Computed values

crystal & symmetry & system & functional & remark & result \\
\hline
InGaZnO$_4$ (space group R3m) doped with 1.4×10²¹ cm⁻³ As on 11.1% of the Zn sites & - & crystal with Ga and Zn in separate layers, periodic array of neutral dopants, at the undoped r2SCAN lattice, a competing form, site symmetry m & r2SCAN & not checked against measurements & ΔE vs. the preferred site-symmetry-1 configuration 0.25 eV; ⟨d$_{NN}$⟩ around As 2.024 Å; shortest nearest-neighbour bond length at the arsenic atom 1.856 Å; largest distance from As to a nearest neighbor 2.163 Å; magnitude of the As off-centring from the lattice site 0.15 Å \\
Pbcn ZrO$_2$ (111) slab in vacuum (3 cation layers) & - & indexed on a 5.0 × 5.6 × 5.2 Å cell, bare & HSE06 on r2SCAN+rVV10 geometries & not checked against measurements; the Pbcn crystal isn't quite a minimum; it may have no barrier to the lower form; only metastable & surface energy (mean of both faces) 1.36 J/m²; energy difference E − E$_m$ (m: bulk monoclinic P21/c phase) 796.0 meV per cation; absolute difference in E$_{vac}$ between the top and bottom surfaces 0.50 eV \\
O-site C with added H close to the a-SiO$_2$/a-InGaZnO$_4$ interface & - & 2.5 Å into the amorphous InGaZnO4 from interface 2 & HSE06 & one site in one model; one charge is only metastable; the glass itself may hold the carrier; the passivant doesn't stay bonded at the defect; includes a wider rearrangement of the stack; an unsure charge correction; its depth differs with its charge; this method missed its lab check & +5/+4 CTL referenced to the VBM of amorphous InGaZnO$_4$ 3.54 eV \\
clean Si(001)-(2×1) surface & - & band of the antisymmetric Ge-H stretch of GeH3 bonded to Si (one mode per cell) at the reacting site after the step GeH4(g) → GeH3* + H* (at the two atoms of one dimer (bare Si and bare Sn)), 2.4 nm² cell & r2SCAN+rVV10 & the product may have lower forms & average length of the stretching bonds 1.528 Å; Cartesian interatomic force constant along the bond 15.8 eV/Å² \\
Sr and Hf co-doped wurtzite AlN (12.5% and 12.5% of cation sites, respectively) & - & stress-free, one quasi-random Al36Sr6Hf6N48 cell, single domain & LDA & not checked against measurements & piezoelectric constant e$_{33}$ 1.53 C m⁻²; piezoelectric constant e$_{31}$ -0.64 C m⁻²; piezoelectric constant e$_{15}$ -0.37 C m⁻²; piezoelectric stress constant e$_{31}$,f of a clamped thin film -1.32 C m⁻² \\
InGaZnO$_4$ in non-crystalline form & - & reaction Ga-O + CH3OH → Ga-OCH3 + H-O of one molecule with one Ga-O bond, at one 2.01 Å bond picked as typical, with the attacked Ga bonded to 5 O, and the leaving O to 2 Ga and 2 Zn at angles of 89°, 106° and 126° to the bond & r2SCAN+rVV10 & this method missed its lab check on reaction energies; a learned potential made the glass; other bonds change too; the search is unsure in glasses with a metal; the molecule falls apart with no barrier; includes a lasting rearrangement of the glass & overall reaction energy from the free gas molecule and guest-free glass to the product (negative if downhill) 1.32 eV \\
amorphous oxide of In and Zn in the atomic ratio 1:5 & - & O atom (bonded to 2 In and 2 Zn; 2.95 Å from the defect) at interstitial H (charge -1; as a hydroxyl; nearest metals Zn at 2.5 Å, Zn at 2.5 Å, Zn at 2.6 Å, Zn at 2.7 Å and In at 2.9 Å) & HSE06 on r2SCAN geometries & such values missed their lab check; a learned potential made the glass; it may ionize in a larger cell; metals trap two of the electrons, and in HSE06 such forms are almost never as stable as charge +1; includes a lasting rearrangement of the glass & C_Q(¹⁷O) -2.92 MHz \\
θ-Al2O3 & C2/m & interstitial H next to interstitial H, charge +1, spin 1/2, about C1 symmetry, nucleus: H with 1 O at 0.97 Å, part of the defect, 2.94 Å from the atom with the most spin & r2SCAN on HSE06 geometries & this charge is never the stable one & ¹H Fermi contact coupling 0.10 MHz; ¹H dipolar hyperfine coupling T (A∥ = a$_{iso}$ + 2T) 2.17 MHz; atomic spin population (Voronoi partitioning) -0.001 electrons \\
gas-phase dissociation Ru(NH2)(hfac)(CO)2 → Ru(NH2)(CO)2 + hfac & - & hfac: hexafluoroacetylacetonato & ωB97M-V//ωB97X-D3(BJ) & not checked against measurements & bond dissociation energy at 0 K 3.60 eV \\
MgO & Fm-3m & S on O's site, charge +3, spin 1/2, about C1 symmetry, nucleus: O with 6 Mg at 2.09 to 2.18 Å, 3.14 Å from the atom with the most spin & HSE06 & this charge is never the stable one & ¹⁷O Fermi contact term -1.15 MHz; electron–nuclear dipolar coupling constant T for ¹⁷O (A∥ = A$_{iso}$ + 2T) -3.12 MHz; ¹⁷O NQCC 1.00 MHz; asymmetry parameter of the electric-field-gradient (EFG) tensor 0.76; atomic spin population (Voronoi partitioning) 0.017 electrons; p contribution to the site's PAW-sphere spin magnetisation 0.015 electrons \\
N vacancy near the interface of pseudomorphic Al$_{0.5}$Ga$_{0.5}$N on GaN(0001) & - & 1.5 Å into the Al0.5Ga0.5N from interface 2, the N face, (000-1), of GaN against Al0.5Ga0.5N, at a site bonded to 2 Al + 2 Ga & HSE06 & one site in one model; one charge is only metastable; this method missed its lab check & 0/-1 CTL relative to the GaN VBM 3.43 eV; distance below the GaN CBM of the Fermi level at which charge states 0 and -1 have equal formation energy -0.22 eV; 0/-1 CTL relative to the Al$_{0.5}$Ga$_{0.5}$N VBM 3.81 eV; distance below the Al$_{0.5}$Ga$_{0.5}$N CBM of the Fermi level at which charge states 0 and -1 have equal formation energy 0.34 eV \\
a shorted capacitor of polar (Pca21) Hf0.5Zr0.5O2 (001) between Mo(110) electrodes & - & 8 cation planes thick, ordered alloy, bcc Mo strained to fit the film, abrupt single-domain model, polarization counted from cubic fluorite, with Nb in place of the metal of the electrode's first plane at its top interface, polarized toward the top interface, at the interface that the polarization points away from & r2SCAN+rVV10 & not checked against measurements & number of contacts from film Zr to electrode Mo, normalized by interface area 13.9 per nm²; d$_{min}$(Zr_film–Mo_electrode) 2.95 Å; average Zr(film)–Mo(electrode) contact distance 3.39 Å \\
gas-phase ion-pair formation e⁻ + AlMe3(NMe3) → AlMe2(NMe3)⁺ + CH3⁻ + e⁻ & - & - & CCSD(T)//ωB97X-D3(BJ) & not checked against measurements & thermodynamic threshold (T = 0 K) 8.31 eV \\
amorphous In-Ga-Zn-O (In:Ga:Zn = 5:1:3) & - & O atom (bonded to 3 In and 1 Zn; 3.78 Å from the defect) at an O vacancy with one H 3.7 Å away (charge +1; as H on metal; the missing O was bonded to 3 In and 1 Zn; the metals nearest to the vacant site are Zn at 1.6 Å, In at 2.1 Å, In at 2.6 Å, Zn at 3.0 Å and In at 3.0 Å) & r2SCAN & not checked against measurements; a learned potential made the glass; without the cell's charged background, about 0.2 eV higher per unit of positive charge; with the core hole its sign may differ & O 1s BE shift (initial state only) vs. mean O BE of the defect-free film 0.46 eV; defect-induced initial-state shift in the O 1s binding energy of the same atom 0.04 eV \\
ordered Hf$_{0.5}$Zr$_{0.5}$O$_2$ & Pc & defect pair of silicon substituting for hafnium and gallium substituting for hafnium, polar orthorhombic phase, Hf and Zr in alternate (001) planes, charge 0, spin 1/2, about C1 symmetry, nucleus: O with 1 Ga at 1.89 Å, 1 Zr at 2.15 Å and 1 Hf at 2.22 Å, 2.99 Å from the atom with the most spin & HSE06 & a lower, rearranged state exists & ¹⁷O Fermi contact term -3.29 MHz; electron–nuclear dipolar coupling constant T for ¹⁷O (A∥ = A$_{iso}$ + 2T) -3.02 MHz; ¹⁷O NQCC -4.02 MHz; asymmetry parameter of the electric-field-gradient (EFG) tensor 0.68; atomic spin population (Voronoi partitioning) 0.016 electrons; N$_s$↑ − N$_s$↓ in the atom's PAW sphere 0.001 electrons \\
SiO$_2$(101) (α-cristobalite, single SiOH: 4.9 nm⁻²) & - & C atom (in C8H19HfN2O2; bonded to 2 O and C) of the adsorbed product of the step O-Hf(NEtMe)3* + AcOH → O-Hf(NEtMe)2(OAc)* + HNEtMe (earlier: Hf(NEtMe)4 binds at O-H and loses NEtMe as HNEtMe), coverage 0.61 per nm² & PBEsol ΔSCF on r2SCAN+rVV10 geometries & not checked against measurements; the product may have lower forms; less sure, as electrons probably drifted into a level that the hole pulls down & C 1s binding energy shift relative to C bonded to 2 O and C in gas-phase AcOH -1.39 eV \\